Meep, on r2SCAN predicts that Ti$_{2}$InC MAX phase (gap: HSE06, wavelength: 365, period: 50, width: 15, height: 150) has a wire-grid extinction ratio at 365 nm of 25.8 dB and a wire-grid transmittance at 365 nm of 80 %.